DFT results

[SOGGA] Ti2Pt3Zn (C2/m), (100) surface, 12.3 Å film: density of states within about 0.2 eV of the Fermi energy = 0.713 states/eV per atom, spin polarisation in the vicinity of the Fermi level = 7.60 %, largest single-site spin moment (m_max) = 0.394 μ_B
[DFT (PBEsol)] cubic Ti6CSb2 (#225), (111) surface plane, 19.1 Å film: density of states within about 0.2 eV of the Fermi energy = 1.057 states/eV per atom
[HSE06 hybrid DFT] monoclinic Ti4CO5 (#12), (100) surface plane, 12.2 Å film: density of states within about 0.2 eV of the Fermi energy = 0.149 states/eV per atom
[OFR2] tetragonal SrPtAl2Si (#107): density of states within about 0.2 eV of the Fermi energy = 0.359 states/eV per atom
[r2SCAN+SOC] tetragonal ZrAu2 (#139), (100) surface plane, 5.3 Å film (remark: doubtful): density of states within about 0.2 eV of the Fermi energy = 0.601 states/eV per atom
[optB88-vdW] rhombohedral Ta2CSb2 (#166), 2D form, 2 layers: density of states within about 0.2 eV of the Fermi energy = 0.426 states/eV per atom
[HSE06 hybrid DFT] Ti4WRu3 (P4/mmm), (110) surface, 4.3 Å film: density of states within about 0.2 eV of the Fermi energy = 0.519 states/eV per atom
[vdW-DF-C09] tetragonal IrNi (#141), (100) surface plane, 3.6 Å film: density of states within about 0.2 eV of the Fermi energy = 2.080 states/eV per atom
[SCAN+rVV10] tetragonal Sr2Pd4As3 (#119), (100) surface plane, 6.4 Å film (remark: doubtful): density of states within about 0.2 eV of the Fermi energy = 0.455 states/eV per atom
[HSE06 hybrid DFT] Au5Ag4Ge (P4/mmm), (101) surface, 5.7 Å film: density of states within about 0.2 eV of the Fermi energy = 0.199 states/eV per atom
[DFT (PBEsol)] hexagonal Ti4RuAlN2 (#187), (11-20) surface plane, 7.3 Å film: density of states within about 0.2 eV of the Fermi energy = 0.720 states/eV per atom
[HSE06 hybrid DFT] Sc2Te, (100) film, about 8 Å thick, with Hf for the outermost Sc: density of states within about 0.2 eV of the Fermi energy = 0.733 states/eV per atom
[HSE06 hybrid DFT] hexagonal CaNi2 (#194), (10-10) surface plane, 4.3 Å film: density of states within about 0.2 eV of the Fermi energy = 0.261 states/eV per atom, spin polarisation in the vicinity of the Fermi level = -0.63 %, largest single-site spin moment (m_max) = 0.906 μ_B
[r2SCAN+D3(BJ)+SOC] Fr3As (P63/mmc), (0001) surface, 22.7 Å film: density of states within about 0.2 eV of the Fermi energy = 0.645 states/eV per atom
[HSEsol] orthorhombic SrCuSn2 (#63), (001) surface plane, 9.0 Å film: density of states within about 0.2 eV of the Fermi energy = 0.371 states/eV per atom
[PBEsol+D3(BJ)] orthorhombic Mg5Sb (#65), (100) surface plane, 11.1 Å film: density of states within about 0.2 eV of the Fermi energy = 0.419 states/eV per atom